We ran ωB97X-D3(BJ) on gas-phase abstraction from Ga(CH3)3 by OH to form Ga(CH2)(CH3)2 and H2O and found that its distance between the C and H atoms of the reacting bond in the first reactant is 1.10 Å, its first-reactant Mayer bond order for the C–H bond that undergoes reaction is 0.95, its Hirshfeld charge q_Ga in reactant 1 is 0.52 e and its q_Hirshfeld(C) at the reaction site in the first reactant is -0.29 e.
We ran ωB97X-D3(BJ) on the gas-phase abstraction Ir(acac)(CO)2 + H → Ir(CH3C(O)CHC(CH2)O)(CO)2 + H2 (acac: acetylacetonate) and found that its distance between the C and H atoms of the reacting bond in the first reactant is 1.10 Å, its first-reactant Mayer bond order for the C–H bond that undergoes reaction is 0.95, its Hirshfeld charge q_Ir in reactant 1 is 0.09 e and its q_Hirshfeld(C) at the reaction site in the first reactant is -0.11 e.